Calculations on a (20-21)-oriented 4H-aluminium nitride surface with r²SCAN (remark: may be polar) yield a surface energy σ of 3.1 J m⁻².